First-principles data

WNi2 in P6/mmm, (10-10) surface, 10.5 Å film by WC -> density of states N(E) averaged over approximately E_F ± 0.2 eV 0.933 states/eV per atom
ordered Hf₀.₅Ti₀.₅N in I4₁/amd, no. 141, (001) surface, 8.7 Å film by r2SCAN+rVV10 -> density of states N(E) averaged over approximately E_F ± 0.2 eV 0.444 states/eV per atom
Au₃Ge₂ in P1̄, no. 2, (010) surface, 10.5 Å film by r2SCAN meta-GGA -> density of states N(E) averaged over approximately E_F ± 0.2 eV 0.383 states/eV per atom
YNb2B6 in P6/mmm by r2SCAN+SOC -> density of states N(E) averaged over approximately E_F ± 0.2 eV 0.227 states/eV per atom